{"formula": "ScSn", "sg": "Cmcm", "xc": "DFT-HSE06", "V/N [Å3/atom]": 23.6}
{"formula": "ZnHg5S2Te4", "sg": "P3m1", "xc": "DFT-PBEsol", "Hill-averaged shear modulus GH [GPa]": 15.08, "VRH Young's modulus [GPa]": 40.84, "stiffness matrix element C11 [GPa]": 70.79, "stiffness matrix element C12 [GPa]": 35.24, "stiffness matrix element C13 [GPa]": 32.13, "stiffness matrix element C33 [GPa]": 80.05}
{"formula": "BiSb3S4Se2", "sg": "Cm", "xc": "r²SCAN+rVV10", "remark": "doubtful: it includes the strain energy of another functional's geometry", "E_f [eV per atom]": -0.34}
{"formula": "In2GaAsSb2", "sg": "P-4m2", "case": "at 8 GPa", "xc": "DFT-HSE06", "calculated bandgap energy [eV]": 0.78}
{"formula": "La2Sc2Si2N", "sg": "I4/mmm", "xc": "PET-MAD-S 1.6 (machine-learned potential)", "V/N [Å3/atom]": 21.7}
{"formula": "CoNiAg4", "sg": "P4/mmm", "xc": "DFT-HSE06", "magnetization M [μB/atom]": 0.55}
{"formula": "NbCo4Ag", "sg": "F-43m", "xc": "PET-OMat-S (machine-learned potential)", "remark": "without LO-TO splitting", "ω_max(Γ) [cm⁻¹]": 340}
{"formula": "Ta2TiGeSi5", "sg": "C2", "xc": "OFR2", "remark": "doubtful: it includes the strain energy of another functional's geometry", "E_f [eV per atom]": -0.44}
{"formula": "Zn3Se2Te", "sg": "P3m1", "xc": "Stillinger-Weber (force field)", "remark": "without LO-TO splitting", "ω_max(Γ) [cm⁻¹]": 323}
{"formula": "TaAu", "sg": "P4/nmm", "case": "-1.2% uniaxial strain along [100]", "xc": "MN12-L", "density of states within about 0.2 eV of the Fermi energy [states/eV per atom]": 0.746, "average Fermi velocity [10⁵ m/s]": 5.310}
{"formula": "In3Al4P4As3", "sg": "R3m", "xc": "DFT-HSE06", "V/N [Å3/atom]": 23.7}
{"formula": "Cs3TeO3F3", "sg": "R3", "xc": "r²SCAN+D4", "effective mass of electrons [m_e]": 0.66}
{"formula": "BaCaIrAgN", "sg": "Imma", "xc": "LAK", "remark": "doubtful: it includes the strain energy of another functional's geometry", "ΔH_mix relative to Ba2IrAgN (P4/mmm) and Ca2IrAgN (P4/mmm) [meV per atom]": 72.57}
{"formula": "Ba2TeSe2S", "sg": "P1", "xc": "MACE-MPA-0 (machine-learned potential)", "V/N [Å3/atom]": 35.7}
{"formula": "ZnCd3Zr4Bi4", "sg": "I4mm", "xc": "DFT-r2SCAN", "remark": "without LO-TO splitting", "ω_max(Γ) [cm⁻¹]": 216}
{"formula": "Ag2In2SeS3", "sg": "Pm", "xc": "MS0", "density of states within about 0.4 eV of the Fermi energy [states/eV per atom]": 0.058, "ΔH_mix relative to AgInS2 (Pmn21) and AgInSe2 (Pmn21) [meV per atom]": 0.952}
{"formula": "HfPtSe3Te", "sg": "P3m1", "case": "+1.5% biaxial strain in the (0001) plane", "xc": "HSEsol", "calculated bandgap energy [eV]": 0.29}
{"formula": "MgTaCo2", "sg": "P4/mmm", "case": "+1.6% biaxial strain in the (001) plane", "xc": "DFT (LDA)", "magnetization M [μB/atom]": 0.07}
{"formula": "BeHg2Te3", "sg": "Cmc2_1", "xc": "optB86b-vdW", "remark": "doubtful: it includes the strain energy of another functional's geometry", "E_f [eV per atom]": -0.16}
{"formula": "LaRu2SiAs", "sg": "I4mm", "xc": "DFT-r2SCAN", "lowest q = 0 optical phonon frequency ν_opt (minus sign if imaginary) [cm⁻¹]": 114.6}
{"formula": "chalcopyrite CuBSe2", "case": "-1.5% biaxial strain in the (100) plane", "xc": "DFT-HSE06", "lowest q = 0 optical phonon frequency ν_opt (minus sign if imaginary) [cm⁻¹]": 71.08}
{"formula": "AgCu2PSe4", "sg": "I-42m", "xc": "PET-MAD-S 1.6+D3(BJ) (machine-learned potential)", "V/N [Å3/atom]": 21.3}
{"formula": "ScLu2AlO6", "sg": "C2/m", "xc": "MACE-MPA-0+D3(BJ) (machine-learned potential)", "E_f [eV per atom]": -3.65}
{"formula": "Ac4N2O3", "sg": "C2/m", "xc": "DFT-HSE06", "remark": "without LO-TO splitting", "ω_max(Γ) [cm⁻¹]": 551}
{"formula": "BaSrGa4O8", "sg": "F-43m", "xc": "HISS", "remark": "doubtful: it includes the strain energy of another functional's geometry", "ΔH_mix relative to SrGa2O4 (Fd-3m) and BaGa2O4 (Fd-3m) [meV per atom]": 6.257}
{"formula": "Hg3ZnSeTe3", "sg": "R3m", "xc": "rev-vdW-DF2", "calculated bandgap energy [eV]": 0.00}
{"formula": "alpha-TiPt", "case": "+2% biaxial strain in the (001) plane, other dimensions held", "xc": "MACE-MPA-0 (machine-learned potential)", "remark": "without LO-TO splitting", "ω_max(Γ) [cm⁻¹]": 192}
{"formula": "BiGaO2S", "sg": "P4mm", "xc": "DFT-PBEsol", "effective mass of electrons [m_e]": 0.29}
{"formula": "YClBr2", "sg": "C2/m", "xc": "HSE06+D3", "lowest q = 0 optical phonon frequency ν_opt (minus sign if imaginary) [cm⁻¹]": 39.79}
{"formula": "L12 TiPt3", "sg": "Pm-3m", "case": "+2% uniaxial strain along [111], other dimensions held", "xc": "EAM (force field)", "lowest q = 0 optical phonon frequency ν_opt (minus sign if imaginary) [cm⁻¹]": 80.50}
{"formula": "Mg2IrAl3", "sg": "R-3m", "xc": "LAK", "V/N [Å3/atom]": 16.6}
{"formula": "TiNbC2", "sg": "R3m", "xc": "DFT-r2SCAN", "density of states within about 0.2 eV of the Fermi energy [states/eV per atom]": 0.465, "average Fermi velocity [10⁵ m/s]": 3.296}